Compound	Space group	Functional	Result	expt.
RbIn2NpI6	R3	r2SCAN+rVV10	net moment 0.40 μB per atom	-
Cm(IO3)3	P2_1/c	r2SCAN	electron density of states mass 7.2 m_e; effective density of conduction states at 300 K 4.8e+20 per cm³; distance to the next conduction band of its spin 0.00 eV; hole mass 22 m_e; hole density of states mass 17 m_e; effective density of valence states at 300 K 1.7e+21 per cm³	-
MnRuSi	Pnma	r2SCAN	shear modulus 70.9 GPa; Young's modulus 185 GPa; Poisson ratio 0.31; density 7.27 g/cm³; hydrostatic bulk modulus 149 GPa; universal anisotropy index 0.72	-
Sc5Pd6In	Immm	r2SCAN	plasma frequency 4.42 eV; rms Fermi velocity 4.83 ×10⁵ m/s; resistivity times mean free path 13.0 ×10⁻¹⁶ Ω m²; lowest plasma frequency 3.80 eV; highest plasma frequency 5.15 eV; resistivity times mean free path along best axis 9.99 ×10⁻¹⁶ Ω m²	-
AgCdAlTe3	Cm	r2SCAN+rVV10	electron density of states mass 0.14 m_e; effective density of conduction states at 300 K 1.3e+18 per cm³; distance to the next conduction band 1.03 eV; hole mass 0.53 m_e; hole density of states mass 1.7 m_e; effective density of valence states at 300 K 5.5e+19 per cm³	-
ZnTeO3	P2_1/c	r2SCAN	energy above hull 33 meV/atom; cohesive energy 3.75 eV/atom; density 5.49 g/cm³; formation energy with spin-orbit coupling -1.283 eV/atom	ZnTeO3 (Pbca): density = 5.31 g/cm³ (experimental, not X-ray density), formation enthalpy = -717.4 kJ/mol (crystalline)
Sc4Ru5Ga	P4/mmm	r2SCAN	elastic constant (C11) 265 GPa; elastic constant (C12) 114 GPa; elastic constant (C13) 103 GPa; elastic constant (C33) 283 GPa; elastic constant (C44) 57.6 GPa; elastic constant (C66) 63.9 GPa	-
K2BaGeSe4	I-42m	r2SCAN+rVV10	mean Bader charge (K) 0.79 e; mean Bader charge (Ba) 1.45 e; mean Bader charge (Ge) 0.99 e; mean Bader charge (Se) -1.01 e	-
La3Pd3Zn8	Immm	r2SCAN	plasma frequency 3.49 eV; rms Fermi velocity 3.93 ×10⁵ m/s; resistivity times mean free path 17.5 ×10⁻¹⁶ Ω m²; lowest plasma frequency 2.98 eV; highest plasma frequency 4.27 eV; resistivity times mean free path along best axis 12.6 ×10⁻¹⁶ Ω m²	-
GaSiAsSe	P3m1	r2SCAN+rVV10	energy above hull 39 meV/atom; cohesive energy 3.77 eV/atom; density 4.39 g/cm³	-
C19H18O3	P-1	r2SCAN+rVV10	electron density of states mass 10 m_e; effective density of conduction states at 300 K 8.3e+20 per cm³; distance to the next conduction band 0.00 eV; hole mass 14 m_e; hole density of states mass 9.3 m_e; effective density of valence states at 300 K 7.1e+20 per cm³	-
PdAu5Bi4	I4	r2SCAN	electrons per atom (filled shells, Bi 6p) 3.2; band centre from the Fermi level (filled shells, Bi 6p) -3.40 eV	-
TaNb2W3	P4/mmm	r2SCAN	absorption of a small sphere in water (400 to 700 nm) 13 μm²/μm³; absorption of a small sphere in water (700 to 1350 nm) 4.2 μm²/μm³	-
Zn8O2(BO3)3(OH)3	R32	r2SCAN	hole mass (in the ab plane) 9.7 m_e; hole mass (along c) 11 m_e	-
Mo2Rh3Pt3	P-6m2	r2SCAN	interband ε2 (3 eV) 30; interband ε2 (5 eV) 8.1	-
BaTe3S6	Cmc2_1	HSE06	calculated band gap 1.08 eV	-